DFT results

Task: estimate the WC result for LuPdGe (P63mc) (remark: doubtful: it includes the strain energy of another functional's geometry).
Answer: formation energy -0.9 eV per atom

Q: What does SevenNet-l3i5 (machine-learned potential) give for GeSiC₂ (#160)?
A: The volume is 12 Å³ per atom.